| Compound | System | Functional | Remark | Result |
|---|---|---|---|---|
| splitting of the silicon model compound SiF3-SiH3 at the Si-Si bond by the F⁻ anion in water | 3 additional explicit water molecules, 1 M etchant, associative mechanism | PBE0-D3(BJ)/SMD//B3LYP-D4 | this method missed its lab check | Gibbs energy of the reactant complex relative to the separated reactants (25 °C) 46.8 kJ/mol; Gibbs energy of the first intermediate relative to the separated reactants (adduct, 25 °C) -17.7 kJ/mol; Gibbs energy of the second transition state relative to the separated reactants (Si-O forms, 25 °C) 5.0 kJ/mol; Gibbs energy of the second intermediate relative to the separated reactants (adduct, 25 °C) -0.3 kJ/mol; Gibbs energy of the third transition state relative to the separated reactants (Si-Si breaks and 2 H transfers, 25 °C) 59.4 kJ/mol; Gibbs energy of the product complex relative to the separated reactants (25 °C) -116.6 kJ/mol |
| the aqueous oxidation of the Si-Si bond of Si(OH)-Si at a corner of a ten-atom cage cut from silicon and capped with H, as on a (111) face (a cluster model of silicon) by peracetic acid | 3 further explicit waters, etchant at 1 mol/L, multistep oxidation | ωB97M-V/C-PCM//B3LYP-D4 | this method missed its lab check | Gibbs energy of the reactant complex relative to the separated reactants (25 °C) 23.1 kJ/mol; Gibbs energy of the first transition state relative to the separated reactants (Si-O forms and 2 H transfers, 25 °C) 88.5 kJ/mol; Gibbs energy of the intermediate relative to the separated reactants (adduct, 25 °C) 81.7 kJ/mol; Gibbs energy of the second transition state relative to the separated reactants (Si-O forms, Si-Si breaks and O-O breaks, 25 °C) 96.1 kJ/mol; Gibbs energy of the product complex relative to the separated reactants (25 °C) -480.8 kJ/mol |
| Si-N hydrolysis in Si(NH2)2F-NHSiH3 (SiN cluster model, aqueous, F⁻-assisted) | 3 additional explicit water molecules, 1 M etchant, associative mechanism | LC-ωPBE-D3(BJ)/SMD//B3LYP-D4 | this method missed its lab check | Gibbs energy of the reactant complex relative to the separated reactants (25 °C) 23.5 kJ/mol; Gibbs energy of the first transition state relative to the separated reactants (Si-O forms and H transfer, 25 °C) 65.6 kJ/mol; Gibbs energy of the first intermediate relative to the separated reactants (adduct, 25 °C) 44.9 kJ/mol; Gibbs energy of the second transition state relative to the separated reactants (2 H transfers, 25 °C) 49.2 kJ/mol; Gibbs energy of the second intermediate relative to the separated reactants (adduct, 25 °C) -14.0 kJ/mol; Gibbs energy of the third transition state relative to the separated reactants (2 H transfers, 25 °C) 49.7 kJ/mol |
| F⁻-assisted hydrolysis of the Si–O bond in Si(OH)3-OSi(OH)3 (SiO2 cluster model) in aqueous solution | 3 additional explicit water molecules, 1 M etchant, associative mechanism | ωB97M-V/C-PCM//B3LYP-D4 | this method missed its lab check | Gibbs energy of the reactant complex relative to the separated reactants (25 °C) -14.5 kJ/mol; Gibbs energy of the intermediate relative to the separated reactants (adduct, 25 °C) 51.4 kJ/mol; Gibbs energy of the second transition state relative to the separated reactants (Si-O breaks and H transfer, 25 °C) 50.6 kJ/mol; Gibbs energy of the product complex relative to the separated reactants (25 °C) -8.1 kJ/mol |
| aqueous cleavage of the Si-O bond of Si(OH)2-O in the ring Si(OH)2O(Si(OH)2O)2 (a cluster model of strained SiO2) by acid hydrolysis with H3O⁺ | 3 additional explicit water molecules, 1 M etchant, associative mechanism | ωB97M-V/C-PCM//B3LYP-D4 | this method missed its lab check; probably too high, as the hydronium must stay beside the bond | Gibbs energy of the reactant complex relative to the separated reactants (25 °C) 25.0 kJ/mol; Gibbs energy of the first transition state relative to the separated reactants (Si-O forms, 25 °C) 76.0 kJ/mol; Gibbs energy of the first intermediate relative to the separated reactants (adduct, 25 °C) 64.5 kJ/mol; Gibbs energy of the second transition state relative to the separated reactants (H transfer, 25 °C) 83.2 kJ/mol; Gibbs energy of the second intermediate relative to the separated reactants (adduct, 25 °C) 81.0 kJ/mol; Gibbs energy of the third transition state relative to the separated reactants (Si-O breaks and H transfer, 25 °C) 84.6 kJ/mol |
| aqueous cleavage of the Si-H bond of Si(SiH3)(NH2)(OH)-H (a cluster model of silicon with nitrogen) by OH⁻ | 3 additional explicit water molecules, 1 M etchant, associative mechanism | DLPNO-CCSD(T)/CBS//B3LYP-D4 plus ωB97M-V/SMD solvation | this method missed its lab check | Gibbs energy of the reactant complex relative to the separated reactants (25 °C) -7.2 kJ/mol; Gibbs energy of the first transition state relative to the separated reactants (Si-O forms and H transfer, 25 °C) 44.1 kJ/mol; Gibbs energy of the intermediate relative to the separated reactants (adduct, 25 °C) 17.4 kJ/mol; Gibbs energy of the second transition state relative to the separated reactants (Si-H breaks and 2 H transfers, 25 °C) 46.7 kJ/mol; Gibbs energy of the product complex relative to the separated reactants (25 °C) -90.3 kJ/mol |
| aqueous cleavage of the Si-N bond of Si(NH2)2-NH in the ring Si(NH2)2NH(SiH2NH) (a cluster model of silicon nitride) by HF with H3O⁺ | associative route in 1 M pre-associated etchant with 3 extra explicit solvent waters | ωB97M-V/SMD//B3LYP-D4 | this method missed its lab check | Gibbs energy of the reactant complex relative to the separated reactants (25 °C) -27.5 kJ/mol; Gibbs energy of the first transition state relative to the separated reactants (Si-F forms and H transfer, 25 °C) -14.8 kJ/mol; Gibbs energy of the first intermediate relative to the separated reactants (adduct, 25 °C) -64.9 kJ/mol; Gibbs energy of the second intermediate relative to the separated reactants (adduct, 25 °C) -127.3 kJ/mol; Gibbs energy of the third transition state relative to the separated reactants (Si-N breaks, 25 °C) -124.6 kJ/mol; Gibbs energy of the product complex relative to the separated reactants (25 °C) -237.5 kJ/mol |
| Si-O bond cleavage in Si(OH)2F-OH by HF in aqueous solution | 3 additional explicit water molecules, 1 M etchant, associative mechanism | LC-ωPBE-D3(BJ)/SMD//B3LYP-D4 | this method missed its lab check | Gibbs energy of the reactant complex relative to the separated reactants (25 °C) 15.2 kJ/mol; Gibbs energy of the first transition state relative to the separated reactants (Si-F forms and 2 H transfers, 25 °C) 40.8 kJ/mol; Gibbs energy of the first intermediate relative to the separated reactants (adduct, 25 °C) 26.3 kJ/mol; Gibbs energy of the second intermediate relative to the separated reactants (adduct, 25 °C) 15.6 kJ/mol; Gibbs energy of the third transition state relative to the separated reactants (Si-O breaks, 25 °C) 27.4 kJ/mol; Gibbs energy of the product complex relative to the separated reactants (25 °C) 4.6 kJ/mol |
| In-N cleavage by H3PO4(aq) in a model of InN in alkali (cluster: [In(OH)3-NH2]⁻) | 3 additional explicit water molecules, 1 M etchant, pathway in which the metal first binds the incoming group | PBE0-D3(BJ)/SMD//B3LYP-D4 | this method missed its lab check; includes the metal's uptake of water; the metal may hold too few waters | Gibbs energy of the reactant complex relative to the separated reactants (25 °C) -124.0 kJ/mol; Gibbs energy of the first transition state relative to the separated reactants (In-O forms, 25 °C) -108.8 kJ/mol; Gibbs energy of the intermediate relative to the separated reactants (with the bond whole and a new group other than water on the metal, 25 °C) -137.5 kJ/mol; Gibbs energy of the second transition state relative to the separated reactants (In-N breaks, 25 °C) -89.3 kJ/mol; Gibbs energy of the product complex relative to the separated reactants (25 °C) -115.8 kJ/mol |
| Si(NH2)3-NHSiF3 + H3O⁺ acid hydrolysis reaction in water (Si–N cleavage, silicon nitride cluster model) | 3 additional explicit water molecules, 1 M etchant, associative mechanism | ωB97M-V/C-PCM//B3LYP-D4 | this method missed its lab check | Gibbs energy of the reactant complex relative to the separated reactants (25 °C) -21.1 kJ/mol; Gibbs energy of the first intermediate relative to the separated reactants (adduct, 25 °C) -19.5 kJ/mol; Gibbs energy of the second transition state relative to the separated reactants (3 H transfers, 25 °C) -4.0 kJ/mol; Gibbs energy of the second intermediate relative to the separated reactants (adduct, 25 °C) -70.6 kJ/mol; Gibbs energy of the third transition state relative to the separated reactants (Si-O forms, 25 °C) -17.7 kJ/mol; Gibbs energy of the third intermediate relative to the separated reactants (adduct, 25 °C) -31.0 kJ/mol |
| the aqueous cleavage of the Si-N bond of Si(NHSiH3)2(NH2)-NH2 (a cluster model of silicon nitride) by water (helped by H2PO4⁻) | 3 further explicit waters, etchant at 1 mol/L, associative path | ωB97M-V/SMD//B3LYP-D4 | this method missed its lab check | Gibbs energy of the reactant complex relative to the separated reactants (25 °C) 22.4 kJ/mol; Gibbs energy of the first transition state relative to the separated reactants (Si-O forms, 25 °C) 33.7 kJ/mol; Gibbs energy of the first intermediate relative to the separated reactants (adduct, 25 °C) -11.9 kJ/mol; Gibbs energy of the second transition state relative to the separated reactants (H transfer, 25 °C) 28.8 kJ/mol; Gibbs energy of the second intermediate relative to the separated reactants (adduct, 25 °C) -23.8 kJ/mol; Gibbs energy of the third transition state relative to the separated reactants (Si-O forms, 25 °C) 18.6 kJ/mol |
| aqueous Si(CH2SiH3)(OH)2-CH2SiH3 + H3O⁺ acid hydrolysis reaction (Si–C cleavage, cluster model of SiC or SiCO) | 3 more waters included explicitly, 1 mol dm⁻³ etchant, proceeds directly with no adduct | DLPNO-CCSD(T)/CBS//B3LYP-D4 plus ωB97M-V/SMD solvation | this method missed its lab check; probably too high, as the hydronium must stay beside the bond | Gibbs energy of the reactant complex relative to the separated reactants (25 °C) 31.8 kJ/mol; Gibbs energy of the first transition state relative to the separated reactants (H transfer, 25 °C) 164.7 kJ/mol; Gibbs energy of the intermediate relative to the separated reactants (with the bond whole, 25 °C) 134.4 kJ/mol; Gibbs energy of the product complex relative to the separated reactants (25 °C) -39.1 kJ/mol |
| aqueous Si(CH2SiH3)F2-CH2SiH3 + H3O⁺ acid hydrolysis reaction (Si–C cleavage, cluster model of SiC or SiCO) | 3 more waters included explicitly, 1 mol dm⁻³ etchant, proceeds directly with no adduct | r2SCAN-D4/SMD//B3LYP-D4 | this method missed its lab check; probably too high, as the hydronium must stay beside the bond | Gibbs energy of the reactant complex relative to the separated reactants (25 °C) 35.5 kJ/mol; Gibbs energy of the first transition state relative to the separated reactants (H transfer, 25 °C) 178.2 kJ/mol; Gibbs energy of the intermediate relative to the separated reactants (with the bond whole, 25 °C) 180.6 kJ/mol; Gibbs energy of the second transition state relative to the separated reactants (Si-O forms, Si-C breaks and H transfer, 25 °C) 192.4 kJ/mol; Gibbs energy of the product complex relative to the separated reactants (25 °C) -42.5 kJ/mol |
| B-O hydrolysis step in the dissolution of borosilicate glass by liquid water (cluster model B(OH)F-OSi(OH)3) | associative mechanism, in pure water, 3 extra water molecules treated explicitly | LC-ωPBE-D3(BJ)/SMD//B3LYP-D4 | this method missed its lab check | Gibbs energy of the reactant complex relative to the separated reactants (25 °C) 9.0 kJ/mol; Gibbs energy of the first transition state relative to the separated reactants (B-O forms, 25 °C) 25.5 kJ/mol; Gibbs energy of the first intermediate relative to the separated reactants (adduct, 25 °C) -0.3 kJ/mol; Gibbs energy of the second intermediate relative to the separated reactants (adduct, 25 °C) 6.8 kJ/mol; Gibbs energy of the third intermediate relative to the separated reactants (adduct, 25 °C) 18.4 kJ/mol; Gibbs energy of the fourth transition state relative to the separated reactants (B-O breaks, 25 °C) 33.1 kJ/mol |
| Ge-Ge bond oxidation by aqueous H2O2 in wet etching of germanium (modeled as a GeH2(OH)-GeH3 cluster) | 3 more waters included explicitly, 1 mol dm⁻³ etchant, oxidation proceeds stepwise | PBE0-D3(BJ)/SMD//B3LYP-D4 | this method missed its lab check | Gibbs energy of the reactant complex relative to the separated reactants (25 °C) 16.6 kJ/mol; Gibbs energy of the intermediate relative to the separated reactants (adduct, 25 °C) 90.7 kJ/mol; Gibbs energy of the second transition state relative to the separated reactants (Ge-O forms, Ge-Ge breaks and O-O breaks, 25 °C) 137.7 kJ/mol; Gibbs energy of the product complex relative to the separated reactants (25 °C) -341.5 kJ/mol |
| reaction in which OH⁻ cleaves the B–F bond of [B(OH)3-F]⁻ dissolved in water | 3 additional explicit water molecules, 1 M etchant, dissociative pathway | PBE0-D3(BJ)/SMD//B3LYP-D4 | this method missed its lab check; continuum solvation is poor at so high a charge | Gibbs energy of the reactant complex relative to the separated reactants (25 °C) 35.8 kJ/mol; Gibbs energy of the first transition state relative to the separated reactants (B-F breaks, 25 °C) 51.9 kJ/mol; Gibbs energy of the intermediate relative to the separated reactants (with the bond broken and nothing in its place, 25 °C) 14.4 kJ/mol; Gibbs energy of the second transition state relative to the separated reactants (B-O forms and H transfer, 25 °C) 56.2 kJ/mol; Gibbs energy of the product complex relative to the separated reactants (25 °C) 2.8 kJ/mol |
| the aqueous cleavage of the Si-O bond of SiF3-OSO2OH (a cluster model of SiO2 in sulfuric acid) by acid hydrolysis with H3O⁺ | 3 further explicit waters, etchant at 1 mol/L, associative path | ωB97M-V/SMD//B3LYP-D4 | this method missed its lab check; probably too high, as the hydronium must stay beside the bond | Gibbs energy of the reactant complex relative to the separated reactants (25 °C) -6.4 kJ/mol; Gibbs energy of the first transition state relative to the separated reactants (Si-O forms, 25 °C) 15.1 kJ/mol; Gibbs energy of the first intermediate relative to the separated reactants (adduct, 25 °C) 11.9 kJ/mol; Gibbs energy of the second intermediate relative to the separated reactants (adduct, 25 °C) -9.8 kJ/mol; Gibbs energy of the third transition state relative to the separated reactants (Si-O breaks and 2 H transfers, 25 °C) 15.0 kJ/mol; Gibbs energy of the third intermediate relative to the separated reactants (adduct, 25 °C) 7.4 kJ/mol |
| water attack on a Si(CH2SiH3)F2-CH2SiH3 cluster representing SiC or SiCO with Si–C bond rupture in aqueous medium | direct mechanism in pure water, no adduct, 3 extra explicit H2O | ωB97M-V/SMD//B3LYP-D4 | this method missed its lab check | Gibbs energy of the reactant complex relative to the separated reactants (25 °C) 25.1 kJ/mol; Gibbs energy of the transition state relative to the separated reactants (Si-O forms, Si-C breaks and 4 H transfers, 25 °C) 170.2 kJ/mol; Gibbs energy of the product complex relative to the separated reactants (25 °C) -66.6 kJ/mol |
| Si–Si bond breaking by NH3 attack on Si(OH)3-SiH3 in water (cluster model for Si) | 3 additional explicit water molecules, 1 M etchant, associative mechanism | PBE0-D3(BJ)/SMD//B3LYP-D4 | this method missed its lab check | Gibbs energy of the reactant complex relative to the separated reactants (25 °C) 6.1 kJ/mol; Gibbs energy of the first transition state relative to the separated reactants (Si-N forms, 25 °C) 51.6 kJ/mol; Gibbs energy of the first intermediate relative to the separated reactants (adduct, 25 °C) 45.5 kJ/mol; Gibbs energy of the second transition state relative to the separated reactants (Si-Si breaks, 25 °C) 96.9 kJ/mol; Gibbs energy of the second intermediate relative to the separated reactants (with the bond broken and a new group on the center, 25 °C) 74.3 kJ/mol; Gibbs energy of the third transition state relative to the separated reactants (H transfer, 25 °C) 74.0 kJ/mol |
| aqueous-phase rupture of the Si–O linkage by the H2PO4⁻ ion in a silylated oxide or low-permittivity film modeled as the cluster Si(CH3)3-OSi(OH)3 | 3 more waters included explicitly, 1 mol dm⁻³ etchant, proceeds directly with no adduct | PBE0-D3(BJ)/SMD//B3LYP-D4 | this method missed its lab check | Gibbs energy of the reactant complex relative to the separated reactants (25 °C) -1.2 kJ/mol; Gibbs energy of the transition state relative to the separated reactants (Si-O forms and Si-O breaks, 25 °C) 119.0 kJ/mol; Gibbs energy of the product complex relative to the separated reactants (25 °C) 5.2 kJ/mol |
| aqueous Si–O hydrolysis (cluster: Si(OSiH3)F2-OSiH3, model for: SiO2, reagent: H2O, assisting species: H3PO4) | 3 additional explicit water molecules, 1 M etchant, associative mechanism | ωB97M-V/C-PCM//B3LYP-D4 | this method missed its lab check | Gibbs energy of the reactant complex relative to the separated reactants (25 °C) 25.2 kJ/mol; Gibbs energy of the first transition state relative to the separated reactants (Si-O forms, 25 °C) 53.9 kJ/mol; Gibbs energy of the first intermediate relative to the separated reactants (adduct, 25 °C) 50.5 kJ/mol; Gibbs energy of the second intermediate relative to the separated reactants (adduct, 25 °C) 52.2 kJ/mol; Gibbs energy of the third intermediate relative to the separated reactants (adduct, 25 °C) 64.2 kJ/mol; Gibbs energy of the product complex relative to the separated reactants (25 °C) 42.1 kJ/mol |
| oxidation of the Si–H bond in the silicon cluster model SiH2(SiH3)–H by aqueous H2O2 | one-step oxidation pathway at c_etchant = 1 M, model with 3 additional explicit H₂O | LC-ωPBE-D3(BJ)/SMD//B3LYP-D4 | this method missed its lab check | Gibbs energy of the reactant complex relative to the separated reactants (25 °C) 29.5 kJ/mol; Gibbs energy of the transition state relative to the separated reactants (Si-O forms, H-O forms, Si-H breaks and O-O breaks, 25 °C) 164.0 kJ/mol; Gibbs energy of the product complex relative to the separated reactants (25 °C) -391.0 kJ/mol |
| aqueous cleavage of the Ge-O bond of GeH(GeH3)2-OH (a cluster model of germanium) by H2O2 (keeping its O-O bond) | 3 additional explicit water molecules, 1 M etchant, associative mechanism | LC-ωPBE-D3(BJ)/SMD//B3LYP-D4 | this method missed its lab check | Gibbs energy of the reactant complex relative to the separated reactants (25 °C) 22.9 kJ/mol; Gibbs energy of the first transition state relative to the separated reactants (Ge-O forms and 2 H transfers, 25 °C) 98.6 kJ/mol; Gibbs energy of the intermediate relative to the separated reactants (adduct, 25 °C) 96.8 kJ/mol; Gibbs energy of the second transition state relative to the separated reactants (Ge-O breaks and 2 H transfers, 25 °C) 96.9 kJ/mol; Gibbs energy of the product complex relative to the separated reactants (25 °C) 16.5 kJ/mol |
| H3O⁺-mediated Sn–O bond hydrolysis in Sn(OH)3–OSn(OH)3 (SnO2 cluster model) in aqueous solution | with 3 extra water molecules treated explicitly, 1 mol L⁻¹ etchant, via hydrolysis | LC-ωPBE-D3(BJ)/SMD//B3LYP-D4 | this method missed its lab check; includes the metal's uptake of water; the metal may hold too few waters; forms with a further bridge, which can be much lower, were left out | Gibbs energy of the reactant complex relative to the separated reactants (25 °C) -74.3 kJ/mol; Gibbs energy of the transition state relative to the separated reactants (Sn-O breaks, 25 °C) -25.9 kJ/mol; Gibbs energy of the product complex relative to the separated reactants (25 °C) -60.5 kJ/mol |
| hydrolysis of the Si-Si bond in Si(SiH3)2F-SiH3 (a cluster model of silicon) in aqueous solution | associative mechanism, in pure water, 3 extra water molecules treated explicitly | ωB97M-V/SMD//B3LYP-D4 | this method missed its lab check | Gibbs energy of the reactant complex relative to the separated reactants (25 °C) 14.5 kJ/mol; Gibbs energy of the intermediate relative to the separated reactants (adduct, 25 °C) 74.3 kJ/mol; Gibbs energy of the second transition state relative to the separated reactants (Si-Si breaks and 2 H transfers, 25 °C) 101.9 kJ/mol; Gibbs energy of the product complex relative to the separated reactants (25 °C) -74.4 kJ/mol |
| Si-O hydrolysis aided by H2PO4⁻ (aqueous, SiO2 modeled as the cluster SiF3-OSi(OH)3) | 3 additional explicit water molecules, 1 M etchant, associative mechanism | LC-ωPBE-D3(BJ)/SMD//B3LYP-D4 | this method missed its lab check | Gibbs energy of the reactant complex relative to the separated reactants (25 °C) -2.7 kJ/mol; Gibbs energy of the first intermediate relative to the separated reactants (adduct, 25 °C) -12.3 kJ/mol; Gibbs energy of the second intermediate relative to the separated reactants (adduct, 25 °C) -28.2 kJ/mol; Gibbs energy of the third intermediate relative to the separated reactants (adduct, 25 °C) 14.1 kJ/mol; Gibbs energy of the fourth transition state relative to the separated reactants (Si-O breaks, 25 °C) 20.6 kJ/mol; Gibbs energy of the product complex relative to the separated reactants (25 °C) 0.1 kJ/mol |
| Si-N bond scission by aqueous HF in Si(NH2)2F-NHSiH3 (a model cluster for Si3N4) | no further explicit waters, etchant at 1 mol/L, associative path | r2SCAN-D4/SMD//B3LYP-D4 | this method missed its lab check | Gibbs energy of the reactant complex relative to the separated reactants (25 °C) -16.8 kJ/mol; Gibbs energy of the first transition state relative to the separated reactants (Si-F forms and H transfer, 25 °C) 41.3 kJ/mol; Gibbs energy of the intermediate relative to the separated reactants (adduct, 25 °C) -45.9 kJ/mol; Gibbs energy of the second transition state relative to the separated reactants (Si-N breaks, 25 °C) -45.5 kJ/mol; Gibbs energy of the product complex relative to the separated reactants (25 °C) -55.2 kJ/mol |
| aqueous cleavage of the Si-O bond of SiF2-O in the ring SiF2O(SiH2O)3 (a cluster model of SiO2) by OH⁻ | 3 additional explicit water molecules, 1 M etchant, associative mechanism | ωB97M-V/C-PCM//B3LYP-D4 | this method missed its lab check | Gibbs energy of the reactant complex relative to the separated reactants (25 °C) 25.8 kJ/mol; Gibbs energy of the first transition state relative to the separated reactants (Si-O forms and H transfer, 25 °C) 33.6 kJ/mol; Gibbs energy of the intermediate relative to the separated reactants (adduct, 25 °C) -60.8 kJ/mol; Gibbs energy of the second transition state relative to the separated reactants (Si-O breaks, 25 °C) -1.0 kJ/mol; Gibbs energy of the product complex relative to the separated reactants (25 °C) -52.4 kJ/mol |
| the aqueous cleavage of the Si-O bond of Si(CH3)3-OSi(OH)3 (a cluster model of a silylated oxide or low-k film) by water (helped by H2PO4⁻) | 3 further explicit waters, etchant at 1 mol/L, direct path with no adduct | r2SCAN-D4/SMD//B3LYP-D4 | this method missed its lab check | Gibbs energy of the reactant complex relative to the separated reactants (25 °C) -5.6 kJ/mol; Gibbs energy of the transition state relative to the separated reactants (Si-O forms, Si-O breaks and 4 H transfers, 25 °C) 103.5 kJ/mol; Gibbs energy of the product complex relative to the separated reactants (25 °C) 4.9 kJ/mol |
| cleavage of the Si–C bond in Si(OH)3-CH2SiH3 (model cluster for SiC or SiCO) by aqueous HF2⁻ | 6 additional explicit water molecules, 1 M etchant, associative mechanism | ωB97M-V/SMD//B3LYP-D4 | this method missed its lab check | Gibbs energy of the reactant complex relative to the separated reactants (25 °C) 19.2 kJ/mol; Gibbs energy of the first transition state relative to the separated reactants (Si-F forms, 25 °C) 69.3 kJ/mol; Gibbs energy of the intermediate relative to the separated reactants (adduct, 25 °C) 54.0 kJ/mol; Gibbs energy of the second transition state relative to the separated reactants (Si-C breaks and 3 H transfers, 25 °C) 151.1 kJ/mol; Gibbs energy of the product complex relative to the separated reactants (25 °C) -76.4 kJ/mol |
| aqueous cleavage of the Si-O bond of Si(CH3)(OCH3)(CH2OC(O)(C(CH3)(=CH2)))-OCH3 by acid hydrolysis with H3O⁺ | 3 additional explicit water molecules, 1 M etchant, associative mechanism | ωB97M-V/C-PCM//B3LYP-D4 | this method missed its lab check; probably too high, as the hydronium must stay beside the bond | Gibbs energy of the reactant complex relative to the separated reactants (25 °C) 27.1 kJ/mol; Gibbs energy of the first transition state relative to the separated reactants (Si-O forms and H transfer, 25 °C) 65.7 kJ/mol; Gibbs energy of the intermediate relative to the separated reactants (adduct, 25 °C) 66.3 kJ/mol; Gibbs energy of the second transition state relative to the separated reactants (Si-O breaks and H transfer, 25 °C) 71.6 kJ/mol; Gibbs energy of the product complex relative to the separated reactants (25 °C) 29.0 kJ/mol |
| aqueous oxidation of the Si-Si bond of Si(SiH3)(NH2)(OH)-SiH3 (a cluster model of silicon with nitrogen) by H2O2 | 3 more waters included explicitly, 1 mol dm⁻³ etchant, oxidation proceeds stepwise | LC-ωPBE-D3(BJ)/SMD//B3LYP-D4 | this method missed its lab check | Gibbs energy of the reactant complex relative to the separated reactants (25 °C) 33.0 kJ/mol; Gibbs energy of the first transition state relative to the separated reactants (Si-O forms and 4 H transfers, 25 °C) 63.7 kJ/mol; Gibbs energy of the intermediate relative to the separated reactants (adduct, 25 °C) -3.6 kJ/mol; Gibbs energy of the second transition state relative to the separated reactants (Si-O forms, Si-Si breaks, O-O breaks and H transfer, 25 °C) 75.3 kJ/mol; Gibbs energy of the product complex relative to the separated reactants (25 °C) -526.7 kJ/mol |